Calculated properties

SCAN+rVV10 run on CaTlSCl, 2D sheet (remark: doubtful) finished: IP = 7.23 eV
r²SCAN+rVV10 run on PbSnSe2, 2D sheet (remark: doubtful) finished: IP = 5.95 eV
HSE06@PBE run on In2SeS, 2D sheet (remark: doubtful) finished: IP = 6.50 eV
HSE06+D3 run on GaSe, 2D sheet, bilayer, parallel stacking, Se over Se finished: IP = 6.07 eV
r²SCAN+rVV10 run on PbAt2, 2D sheet finished: IP = 6.10 eV
HSE06@PBE run on WSTe, sheet, two layers, parallel, S over W (remark: doubtful) finished: IP = 3.34 eV
LDA run on Sc2Se3, 2D sheet, bilayer, parallel stacking, Se above subsurface Se finished: IP = 6.45 eV
rev-vdW-DF2 run on Sb2SSe2, sheet, two layers, turned 180°, Se over S finished: IP = 5.44 eV